Computed values

In the lab, W2C (P-3m1) shows a formation enthalpy of -26.4 kJ/mol, or -0.0912 eV/atom (298 K).
Q: What does PW91 give for alpha-tungsten semicarbide (No. 164) (remark: doubtful: it includes the strain energy of another functional's geometry)?
A: The formation energy is 0.01 eV/atom.